First-principles data

* Nb2W2CN3 [P3m1]: DFT-PBEsol incompressibility 369 GPa
* ScPdGa, (001) film, about 8 Å thick, with Si for the outermost Ga: hybrid DFT (HSE06) calculated VBM–CBM gap 0.0 eV
* NaBaIrH6 [F-43m]: PBE0 calculated widest DOS gap near the Fermi level EF 5.240 eV, calculated energy separation between the highest filled and lowest empty states 5.240 eV
* In3GaV4O16 [C2]: hybrid DFT (HSE06) formation energy referenced to the P2/c phases of InVO4 and GaVO4 10.80 meV atom⁻¹
* BaVF6 [R-3m]: MACE-MPA-0+D3(BJ) (machine-learned potential) lowest q = 0 optical phonon frequency ν_opt (minus sign if imaginary) 24.42 cm-1
* NaTaOCl4, neutral Na vacancy in a sheet, 28-atom cell, from the pure elements: SCAN (remark: doubtful: it includes the strain energy of another functional's geometry) formation enthalpy 5.1 eV
* TaNb5W [Cm]: DFT (r2SCAN) volume per atom 18 Å^3/atom
* GeSbTe3, As substituting for Ge in a sheet, 14.3% As: HLE17 (remark: doubtful: the run may have ended in a false, metastable or unconverged electronic or spin state) electronic density of states near the Fermi level (within about 0.4 eV) 0.595 states/eV per atom
* Zr2V3Cr [R-3m], Ta on the vanadium site, 1 in every 12 substituted: DFT-PBEsol electronic density of states near the Fermi level (within about 0.4 eV) 1.443 states/eV per atom
* Ir4P5N3 [P1]: DFT-PBEsol formation energy referenced to the P21/c phases of IrN2 and IrP2 131.4 meV atom⁻¹
* Cd4HgS4Se [R3m], (11-20) surface plane, t_film = 6.2 Å: DFT (r2SCAN) electron affinity χ 4.1 eV
* LaAuZn2 [Cmcm], (001) surface plane, t_film = 6.8 Å: MACE-MPA-0 (machine-learned potential) surface energy 0.9 J/m^2
* RuSn2 [I4/mcm], Os on the Ru site, with 25% osmium: MS-PBEl electronic density of states near the Fermi level (within about 0.4 eV) 0.640 states/eV per atom
* Tl3Al3Se4Te2 [Cm]: r²SCAN+D3(BJ) ΔHf -0.4 eV per atom
* CdSnPSb [I2_12_12_1], Fe on the Sn site, 1 in every 8 substituted: r²SCAN+rVV10 total magnetic moment per cell 4.078 μ_B, largest single-site spin moment (m_max) 3.359 μ_B
* MgHgZnS3 [Imm2], (010) surface plane, t_film = 8.0 Å: DFT (LDA) VBM depth below vacuum 6.1 eV